Computed values

Formula; Method; m*_h,b [m_0]; Effective mass of holes at 9° to the c-axis [m_0]; Effective mass of holes at 9° to the bc-plane normal [m_0]
clinopyroxene Ge2NaO6Sc; DFT-r2SCAN; 3.3; 4.0; 9.0